Computed values

According to optB88-vdW//r2SCAN+rVV10, the reaction benzotriazole → C6H5N3* (with its ring open) on Ru(0001) (clean surface) (1.01 nm² of surface per supercell) (remark: not checked against measurements) has an annealed-surface reaction energy, separated reactants to adsorbed products of -3.76 eV.
At the r2SCAN+rVV10 level, HNMe2 adsorbed on hydroxylated hexagonal La2O3(0001), with 10.0 OH per nm² (molecularly adsorbed at 0.83 per nm²) (remark: one of several forms of this termination; the surface is metastable, as it has a lower form; a bond of the surface opens) shows a surface distortion energy of 0.19 eV, an adsorbate contribution to the deformation energy of 0.02 eV, an interaction energy between the deformed adsorbate and the deformed surface of -1.06 eV and a nonlocal correlation contribution to the adsorption energy (dispersion) of -0.32 eV.
According to HSE06 on r2SCAN geometries, an O atom (bonded to 2 In and 1 Zn; 3.90 Å from the defect) at interstitial H (charge -1; as a hydroxyl; nearest metals In at 2.5 Å, Zn at 2.6 Å, In at 2.7 Å, In at 2.9 Å and In at 2.9 Å) in amorphous indium zinc oxide with an atomic In:Zn ratio of 2:1 (remark: such values missed their lab check; a learned potential made the glass; it may ionize in a larger cell; metals trap two of the electrons, and in HSE06 such forms are almost never as stable as charge +1; includes a lasting rearrangement of the glass) has a ¹⁷O quadrupolar coupling constant C_Q of 5.63 MHz.
According to B2GP-PLYP-D3(BJ)//ωB97X-D3(BJ), the gas-phase dissociative ionization e⁻ + Zn(OMe)2 → Zn(OMe) + OCH3⁺ (rearranged) + 2 e⁻ (remark: not checked against measurements) has a thermochemical threshold at 0 K of 10.71 eV.
According to r2SCAN-D4//ωB97X-D3(BJ), the gas-phase dissociative electron attachment e⁻ + ZrF4(NCMe) → ZrF3(NCMe) + F⁻ (NCMe: acetonitrile) (remark: not checked against measurements) has a thermochemical threshold at 0 K of 3.38 eV.
At the RPBE level, a lone Cu adatom on an Bi-doped Cu(111) surface (1/4 of top-layer sites substituted) (remark: not checked against measurements; the added element's arrangement is assumed) shows a surface migration energy by the hopping mechanism, easiest direction of 0.349 eV and an activation energy for adatom exchange with a surface atom of 0.605 eV.
According to HSE06 on r2SCAN geometries, an In atom (bonded to 6 O at 2.12 to 2.48 Å) in amorphous In-Ga-Zn-O (In:Ga:Zn = 2:2:1) (pristine structure from quench run 5) (remark: such values missed their lab check, which had only other elements; a learned potential made the glass) has a QCC C_Q for In-115 of -201 MHz.
According to PBE0-D3(BJ)//ωB97X-D3(BJ), the gas-phase electron-impact dissociative ionization e + MoOF → MoF⁺ + O + 2e (remark: not checked against measurements) has a thermochemical threshold at 0 K of 14.27 eV.